Calculated properties

YFe$_2$SiC [Cmcm] by r2SCAN -> density 5.89 g/cm3, energy relative to competing phases -12 meV atom⁻¹, cohesive energy E$_c$ 5.59 eV/atom, DOS(E$_F$) 0.35 per eV per atom
NpPu6O12 [R-3] by r2SCAN -> density 10.92 g/cm3, energy relative to competing phases -9 meV atom⁻¹, cohesive energy E$_c$ 6.59 eV/atom, DOS(E$_F$) 1.11 per eV per atom
Li$_4$Mn$_3$Fe(BO$_3$)$_4$ [P1] by r²SCAN+U -> density 3.36 g/cm3, energy relative to competing phases 3 meV atom⁻¹
zirconium trisulfide [P2$_1$/m] by r²SCAN+rVV10 -> density 3.72 g/cm3, energy relative to competing phases -92 meV atom⁻¹, cohesive energy E$_c$ 5.24 eV/atom [observed: density 3.82 g/cm³]
MnAuSe$_4$ [P2/m] by r2SCAN -> density 6.75 g/cm3, energy relative to competing phases 31 meV atom⁻¹, cohesive energy E$_c$ 3.14 eV/atom, DOS(E$_F$) 0.23 per eV per atom
TiNb$_4$Se$_2$S$_2$ [C2/m] by r2SCAN -> density 6.65 g/cm3, energy relative to competing phases 60 meV atom⁻¹, cohesive energy E$_c$ 5.58 eV/atom, DOS(E$_F$) 0.52 per eV per atom
SmRuC$_2$ [Cmcm] by r2SCAN -> density 8.50 g/cm3, energy relative to competing phases 16 meV atom⁻¹, DOS(E$_F$) 0.49 per eV per atom
Cu5O2(PO4)2 [P-1] by r²SCAN+U -> density 4.76 g/cm3
InPaO$_4$ [I4$_1$/amd] by r2SCAN -> density 9.14 g/cm3, energy relative to competing phases 54 meV atom⁻¹, cohesive energy E$_c$ 6.32 eV/atom
Ag$_2$HgSnTeS$_3$ [P1] by r2SCAN -> density 5.88 g/cm3, energy relative to competing phases 29 meV atom⁻¹, cohesive energy E$_c$ 2.84 eV/atom
La$_3$Sb$_3$N [C2/m] by r²SCAN+rVV10 -> density 6.49 g/cm3, energy relative to competing phases 43 meV atom⁻¹, cohesive energy E$_c$ 5.02 eV/atom, DOS(E$_F$) 0.29 per eV per atom
PbCu$_2$SiS$_4$ [P3$_2$21] by r2SCAN -> density 5.09 g/cm3, energy relative to competing phases 17 meV atom⁻¹, cohesive energy E$_c$ 3.97 eV/atom [observed: PbCu2SiS4 (α, trigonal): density 5.0664 g/cm³ (calculated from X-ray cell)]